crystal; symmetry; case; functional; remark; result
trigonal MoZrHfS6; P312, no. 149; -; MN15-L; doubtful: a missing or small moment may come from starting with too little spin, or none; density of states within about 0.4 eV of the Fermi level 0.653 states/eV per atom
trigonal Au3PdNaC6N6; P312, no. 149; P = 16 GPa; r2SCAN; doubtful: the average over energy may be far from the value at the Fermi level itself, and can even change the other way; density of states within about 0.4 eV of the Fermi level 0.331 states/eV per atom
tetragonal Co3Fe; P4/mmm, no. 123; with the lattice vectors of FeRu3; LDA; -; "density of states within about 0.4 eV of the Fermi level 1.748 states/eV per atom; spin polarisation near the Fermi level -29.34 %; largest spin moment on one atom 2.722 μB; magnetocrystalline anisotropy (positive for an easy axis) -0.070 meV/atom; magnetocrystalline anisotropy per volume (positive for an easy axis) -0.909 MJ/m³; orbital moment of the most magnetic element 0.085 μB"
orthorhombic Rh2La2SiGeN2; Imma, no. 74; -; BEEF-vdW; -; density of states within about 0.4 eV of the Fermi level 0.370 states/eV per atom
trigonal Pt3NbS3Se5; P3m1, no. 156; -; MS0; -; density of states within about 0.4 eV of the Fermi level 0.305 states/eV per atom
hexagonal MoNb2Ta2P5; P-6m2, no. 187; [11-20] axis strained uniaxially by -2.25%; r2SCAN; -; "density of states within about 0.4 eV of the Fermi level 0.284 states/eV per atom; energy relative to the unstrained cell 6.428 meV/atom; uniaxial stress, positive in tension -5.859 GPa"
monoclinic Ag2CoY8; C2/m, no. 12; -; r2SCAN; -; density of states within about 0.4 eV of the Fermi level 0.871 states/eV per atom
orthorhombic NiSr3N3; Cmcm, no. 63; -; PBEsol; -; density of states within about 0.4 eV of the Fermi level 0.663 states/eV per atom
tetragonal Al2Pt4MnNb; P4/mmm, no. 123; with the lattice vectors of CrMnPt4Al2; PBEsol; doubtful: the average over energy may be far from the value at the Fermi level itself, and can even change the other way; density of states within about 0.4 eV of the Fermi level 0.834 states/eV per atom
monoclinic Sn2NbZrS8; Pm, no. 6; -; vdW-DF; -; density of states within about 0.4 eV of the Fermi level 0.222 states/eV per atom
Nb3MoSe2Te6; P3m1; -; revTPSS; -; density of states within about 0.4 eV of the Fermi level 0.669 states/eV per atom
orthorhombic In2Co; Fddd, no. 70; P = 7.5 GPa; r2SCAN+SOC; -; density of states within about 0.4 eV of the Fermi level 0.818 states/eV per atom
orthorhombic Pd6Sc3Lu2Y; Immm, no. 71; [001] axis strained uniaxially by -0.5%; r2SCAN; -; "density of states within about 0.4 eV of the Fermi level 0.599 states/eV per atom; energy relative to the unstrained cell 0.147 meV/atom; uniaxial stress, positive in tension -0.508 GPa"
Nb2MoWSe8; Pm; +1% biaxial strain in the (001) plane; GFN1-xTB (tight binding); doubtful: it relaxed to a cell whose proportions differ from the given one's by over 8%; "density of states within about 0.4 eV of the Fermi level 0.581 states/eV per atom; energy relative to the unstrained cell 1.640 meV/atom; mean in-plane stress, positive in tension 1.434 GPa"
InV4NiSe8; F-43m; -; PBEsol; -; "density of states within about 0.4 eV of the Fermi level 0.490 states/eV per atom; spin polarisation near the Fermi level -18.39 %; shear modulus (Hill average) 35.32 GPa; Young's modulus (Hill average) 94.44 GPa; elastic constant C11 136.8 GPa; elastic constant C12 76.25 GPa"
monoclinic Fe2Mn2Sc4Si3Ge; Pm, no. 6; +1.5% (010) biaxial strain; r2SCAN; -; "density of states within about 0.4 eV of the Fermi level 0.637 states/eV per atom; spin polarisation near the Fermi level -18.92 %; largest spin moment on one atom 3.576 μB; energy relative to the unstrained cell 3.347 meV/atom; mean in-plane stress, positive in tension 2.147 GPa"
trigonal Ti2Hf3Se9Te; P3m1, no. 156; -; rev-vdW-DF2; -; density of states within about 0.4 eV of the Fermi level 0.265 states/eV per atom
trigonal Al5Mo; P321, no. 150; -; AM05; -; density of states within about 0.4 eV of the Fermi level 0.237 states/eV per atom
hexagonal Ti2Se3Te; P-6m2, no. 187; with the lattice vectors of Mo2Se3Te; LDA; -; density of states within about 0.4 eV of the Fermi level 0.661 states/eV per atom
Ag3GeS4; Pmn21; -; HSE06; -; density of states within about 0.4 eV of the Fermi level 0.469 states/eV per atom
Mo5Ge3; I4/mcm; +0.75% uniaxial strain along [001]; r2SCAN; -; "density of states within about 0.4 eV of the Fermi level 0.645 states/eV per atom; energy relative to the unstrained cell 0.801 meV/atom; uniaxial stress, positive in tension 2.207 GPa"
monoclinic SnCuAgTe3; P21/m, no. 11; -; SOGGA; -; density of states within about 0.4 eV of the Fermi level 0.434 states/eV per atom
In12C2P3N; P1; +2.4% biaxial strain in the (001) plane; PBEsol; -; "density of states within about 0.4 eV of the Fermi level 0.276 states/eV per atom; energy relative to the unstrained cell 6.000 meV/atom; mean in-plane stress, positive in tension 1.991 GPa"
monoclinic CrAsS2; C2/m, no. 12; -; r2SCAN+rVV10; -; "density of states within about 0.4 eV of the Fermi level 0.234 states/eV per atom; largest spin moment on one atom 2.787 μB"
tetragonal Ir2Ru4Sc3Hf3; P4/mmm, no. 123; -; r2SCAN+rVV10; -; density of states within about 0.4 eV of the Fermi level 0.260 states/eV per atom
orthorhombic Al3B3N4As2; Amm2, no. 38; -; rev-vdW-DF2; -; density of states within about 0.4 eV of the Fermi level 0.156 states/eV per atom
tetragonal Pd5MnAs; P4/mmm, no. 123; -2% (001) biaxial strain; r2SCAN; not the ground state; "density of states within about 0.4 eV of the Fermi level 0.353 states/eV per atom; largest spin moment on one atom 4.209 μB"
Ta2Ti2S6TeSe; Cm; -; PBEsol; -; density of states within about 0.4 eV of the Fermi level 0.459 states/eV per atom
cubic Au3V; Pm-3m, no. 221; up-up-down-down magnetic structure; r2SCAN; -; "density of states within about 0.4 eV of the Fermi level 0.737 states/eV per atom; largest spin moment on one atom 2.587 μB; energy relative to the parallel start 104.8 meV per V atom"
rhombohedral VMgO3; R-3, no. 148; ISPIN = 1; r2SCAN; -; density of states within about 0.4 eV of the Fermi level 0.778 states/eV per atom
Sc6PSb5; C2/m; -; HSE06; -; density of states within about 0.4 eV of the Fermi level 0.130 states/eV per atom
trigonal RuLaN2; P3121, no. 152; -; r2SCAN; -; density of states within about 0.4 eV of the Fermi level 0.589 states/eV per atom